Simulation summary

Within PBE, zincblende tin carbide is found to have a calculated minimum direct energy gap of 0.989 eV.

orthorhombic Nb2WMo2 (Fmm2) was studied in MACE-MPA-0 (machine-learned potential), where its Hill shear modulus equals 85.47 GPa, its Young's modulus (Voigt–Reuss–Hill average) equals 232.2 GPa, its polycrystalline Poisson's ratio ν (Hill average) equals 0.358, its longitudinal sound velocity v_l (polycrystalline) equals 5.893 km s⁻¹, its polycrystalline transverse sound velocity equals 2.768 km s⁻¹ and its Debye temperature derived from elastic moduli equals 362.8 K.

Within r2SCAN, Nb4SiCN2 (I4/mmm) (remark: doubtful: the cell and its end members may not have kept one structure) is found to have a formation energy referenced to the P4/mmm phases of Nb2CN and Nb2SiN of 109.1 meV/atom.

A neutral vacancy on the carbon sublattice (4-fold site) in rhombohedral WSiC2 (R3m) (28-atom supercell) was studied in PBEsol, where its density of states within about 0.4 eV of the Fermi energy equals 0.403 states/eV per atom.

Within PBE+U, tetragonal LaCeO2Te (I4mm) is found to have a net magnetic moment μ of 0.20 μ_B/atom.

monoclinic Bi3SbSe3Te3 (Pm) was studied in r²SCAN+D3(BJ), where its calculated minimum direct energy gap equals 0.568 eV.

orthorhombic ordered Ta0.5Nb0.5N (Pmm2) was studied in PBE (remark: doubtful: it includes the strain energy of another functional's geometry), where its heat of formation equals -1.15 eV per atom.

Mg5Cd2Se7 (Immm) was studied in r2SCAN, where its electron effective mass equals 0.36 mₑ.